[r2SCAN+rVV10] α-cristobalite SiO2(101) surface with 4.9 single silanols/nm², etch step (*O)2SiF2 + H2(g) → (*O)SiHF2 + *OH (H2 breaking the Si-O back bond; once the site has reacted with 1 HF), 1.63 nm² supercell (remark: not checked against measurements): adsorption energy of the pre-reaction complex (negative if exothermic) = -0.09 eV, energy change on forming the product from the separated reactants = 0.94 eV
[HSE06-D3(BJ)//r2SCAN+rVV10] Si (001) 2x1 (clean surface), reaction GeH3SiH3(g) → GeH2SiH3* + H* (dissociative adsorption) at the two atoms of one dimer (bare Si and bare Si), 2.36 nm² surface cell (remark: not checked against measurements): energy of adsorption of the unreacted species (exothermic taken as negative) = -0.91 eV, E(product) − E(separated reactants) = -2.83 eV